HSE06 run on monoclinic HfO2 (P21/c, No. 14), Rh_i defect, μ_tot(q = +1) = 0 μB, μ_tot(q = 0) = 1 μB (remark: one charge is never the lowest (negative U); a lower electronic state was found; the host also self-traps holes; such energies were too low in their lab check) finished: vertical optical emission energy, defect to valence band, charge 0 before capture = 2.80 eV
DD-r2SCAN run on diamond cubic Si (Fd-3m), Au on Si's site next to interstitial H, net spin 2 μB at charge 0 and 1 μB at charge -1 (remark: the spin is unsure; such values missed their lab check) finished: vertical emission energy for radiative capture of an electron by the defect in charge state 0 = 0.36 eV, vertical photoionisation energy for electron release from charge state -1 = 0.69 eV, vertical optical emission energy, defect to valence band, charge -1 before capture = 0.45 eV, vertical photoionisation energy for hole release from charge state 0 = 0.79 eV
HISS run on α-quartz SiO2 (P3221), S on O's site next to a vacancy of O, net spin 1 μB at charge +1 and 0 μB at charge 0, in a metastable form at charge 0 (remark: one charge is never the lowest (negative U); such values missed their lab check) finished: vertical emission energy for radiative capture of an electron by the defect in charge state +1 = 1.72 eV, vertical photoionisation energy for electron release from charge state 0 = 4.77 eV, vertical optical emission energy, defect to valence band, charge 0 before capture = 4.21 eV, vertical photoionisation energy for hole release from charge state +1 = 7.25 eV
HSE06 run on β-Si3N4, nearest-neighbor V_N–Mg_Si pair, N site with Si coordination number 3 and average bond distance 1.73 Å, supercell moment 0 μB for charge +1, 1 μB for charge 0 (remark: one charge is never the lowest (negative U); such energies were too low in their lab check) finished: vertical emission energy for radiative capture of an electron by the defect in charge state +1 = 1.94 eV, vertical photoionisation energy for hole release from charge state +1 = 3.83 eV
r2SCAN run on 4H-SiC (P63mc, No. 186), Nb_Si defect, at the k site of Si, total magnetic moment 0 μ_B for q = +1 and 1 μ_B for q = 0 (remark: such energies were too low in their lab check) finished: vertical emission energy for radiative capture of an electron by the defect in charge state +1 = 0.51 eV, vertical photoionisation energy for electron release from charge state 0 = 1.17 eV, vertical optical emission energy, defect to valence band, charge 0 before capture = 1.44 eV, vertical photoionisation energy for hole release from charge state +1 = 2.10 eV
DD-r2SCAN run on m-ZrO2, Ru_Zr defect, μ_tot(q = +2) = 2 μB, μ_tot(q = +1) = 3 μB (remark: the spin is unsure; a lower electronic state was found; such values missed their lab check) finished: vertical emission energy for radiative capture of an electron by the defect in charge state +2 = 3.76 eV
HSE06 run on α-GaN, Au_Ga defect, μ_tot(q = 0) = 2 μB, μ_tot(q = -1) = 1 μB (remark: such energies were too low in their lab check) finished: vertical emission energy for radiative capture of an electron by the defect in charge state 0 = 1.24 eV, vertical photoionisation energy for electron release from charge state -1 = 2.13 eV, vertical optical emission energy, defect to valence band, charge -1 before capture = 1.08 eV, vertical photoionisation energy for hole release from charge state 0 = 1.98 eV